Simulation summary

formula & case & theory & remark & result \\
\hline
4H-SiC(11-20) slab with the remaining surface sites capped by H atoms & reaction Si2H6(g) → SiH3* + SiH3* (dissociative adsorption; SiH3 goes to the Si atom and SiH3 to the C atom) at two bonded surface atoms (bare Si and bare C), computational cell spanning 1.07 nm^2 & r2SCAN+rVV10 & charges from the smooth valence density & total Bader charge of the atoms that came from the gas (after the step, with any gaseous product gone) 0.59 e \\
amorphous SiO2 surface with 4.1 fluorine atoms per square nanometer & etch step (*O)2SiF2 + H2O(g) → (*O)SiF2(OH) + *OH (H2O breaking the Si-O back bond; once the site has reacted with 1 HF), cleavage of the 1.60 Å bond of the Si initially coordinated by F at 1.56 and 1.57 Å and O at 1.60 and 1.60 Å, cell area 1.45 nm² & r2SCAN+rVV10 & one patch of a glass that a learned potential made; one site of one small amorphous model; the surface is metastable, as it has a lower form; charges from the smooth valence density & transition-state Bader charge summed over all atoms of the incoming gas -0.03 e; q_Bader summed over the atoms from the gas (adsorbed product state) -0.06 e \\
clean MgO(100) & etch step CF3I(g) → CF3 (on 2 Mg and 1 O) + I (on 2 Mg), with the surface's Mg-O parted (CF3I breaking its C-I bond), lateral cell size: 1.41 nm² & r2SCAN+rVV10 & charges from the smooth valence density & transition-state Bader charge summed over all atoms of the incoming gas -0.45 e; q_Bader summed over the atoms from the gas (adsorbed product state) -0.37 e \\